Calculated properties

Q: What does r2SCAN+D3(BJ) give for GeN₂Zn in P6̄m2?
A: The theoretical band gap is 0.00 eV.
In experiments on GeN2Zn (orthorhombic, Pna21), the band gap is 3.3 eV.

Q: What does PBE give for AsCu₃P in P6̄m2 (at 8 GPa)?
A: The volume is 16.5 Å³/atom.

Q: What does PBE give for FeB-type HfSi in Pnma?
A: The formation energy is -0.82 eV/atom.
When HfSi (Pnma) is measured, the formation enthalpy is -142 kJ/mol (298 K).

Q: What does HSE06@PBE give for La₅O₉Y in R3 ((0001) in-plane biaxial strain of +3.6%, no out-of-plane cell relaxation)?
A: The theoretical band gap is 5.39 eV.